First-principles data

| Compound | Symmetry | System | Functional | Remark | E_form [eV atom⁻¹] |
|---|---|---|---|---|---|
| W3Cr2 | P4/mmm | - | r2SCAN | - | 0.14 |
| ZrTi₂Nb₂N₅ | I4mm, tetragonal | - | r2SCAN+D3(BJ) | - | -1.67 |
| Ba₃Al₂Bi₄ | C2/m, monoclinic | - | MS0 | doubtful: it includes the strain energy of another functional's geometry | -0.63 |
| CoNi3Cu2 | P4mm | - | PET-OMat-S (machine-learned potential) | - | 0.04 |
| MgYAuCu | F-43m, cubic | - | HSE06 | doubtful: it includes the strain energy of another functional's geometry | -0.51 |
| In5Ga3Te4Se4 | Cm | sheet, 1 layer | HSE06+D3(BJ) | doubtful: it includes the strain energy of another functional's geometry | -0.25 |
| Ru₉Ir₇ | P3m1, trigonal | - | r2SCAN+SOC | doubtful: it includes the strain energy of another functional's geometry | -0.01 |
| NbRu4CuAl4 | Amm2 | - | MACE-MPA-0 (machine-learned potential) | - | -0.57 |
| CoPTe | P2₁/c, monoclinic | - | mBEEF | doubtful: it includes the strain energy of another functional's geometry | -0.36 |
| Sr₂PdAg | P4/mmm, tetragonal | - | HSE06 | doubtful: it includes the strain energy of another functional's geometry | -0.44 |
| HfZr₄N | P-1, triclinic | - | HSE06 | doubtful: it includes the strain energy of another functional's geometry | -0.67 |
| Ga₄Fe₄N | I4/mmm, tetragonal | - | SevenNet-0 (machine-learned potential) | - | 0.02 |
| La₅Y₃Bi₄As₂Te₂ | Cm, monoclinic | - | PBEsol | - | -1.27 |
| V₄MoIr₅ | P4/mmm, tetragonal | - | r2SCAN+SOC | doubtful: it includes the strain energy of another functional's geometry | -0.51 |
| Y₂Sc₄As₃Te₃ | P-1, triclinic | - | HSE06 | - | -1.58 |
| YScAsTe | R3m | - | PBEsol | - | -1.44 |
| copper sesquioxide (Cu₂O₃) | Fdd2, orthorhombic | - | SevenNet-l3i5 (machine-learned potential) | - | -0.41 |
| Sc2Rh4ZnSn | R-3m | - | HSE06 | doubtful: it includes the strain energy of another functional's geometry | -1.11 |
| Ag3AuCu2Ga4 | Amm2 | - | PET-OMat-S (machine-learned potential) | - | -0.04 |
| YAgSSe | P2₁, monoclinic | - | PBEsol | - | -1.31 |
| RuSbS | P2₁, monoclinic | - | HSE06 | - | -0.60 |
| NiAgCu2Al6 | Cm | - | HSE06 | doubtful: it includes the strain energy of another functional's geometry | -0.25 |
| Ca₂Pd₃ | Cmce, orthorhombic | - | PBEsol | - | -0.64 |
| Ni₂Ru₂Co₄Si₃Ge | Pm, monoclinic | - | PET-OMat-S (machine-learned potential) | - | -0.36 |
| BaSr2IrO6 | C2/m | - | HSE06 | - | -2.00 |
| RhAsP | P2₁/c, monoclinic | - | HSE06 | - | -0.81 |
| Zn₈InGa₃Mg₄ | P-1, triclinic | - | r2SCAN+D3(BJ) | - | 0.01 |
| Ta2NbP3 | R32 | - | r2SCAN | - | -1.05 |
| NiSeS | R-3m | - | LDA | doubtful: it includes the strain energy of another functional's geometry | -0.38 |
| SrCa5SSe3Te2 | Cm | - | PBEsol | - | -1.91 |
| Ba4ZnCd3O4S4 | Cm | - | BLYP | doubtful: it includes the strain energy of another functional's geometry | -1.89 |
| Sc5SiSe2S2 | C2/m | - | AM05 | doubtful: it includes the strain energy of another functional's geometry | -1.57 |